DFT results

BaAlZn2 (Fm-3m) by PBEsol → enthalpy of formation -0.05 eV atom⁻¹
Cd2La3In (P4/mmm) by PBEsol → lowest optical phonon frequency at Γ (imaginary shown as negative) 55.65 cm-1